{"formula": "As2 S6 U1", "sg": "#84", "xc": "r²SCAN+rVV10", "average Bader volume of U [Å3]": 17.0, "average Bader volume of As [Å3]": 21.6, "average Bader volume of S [Å3]": 28.4}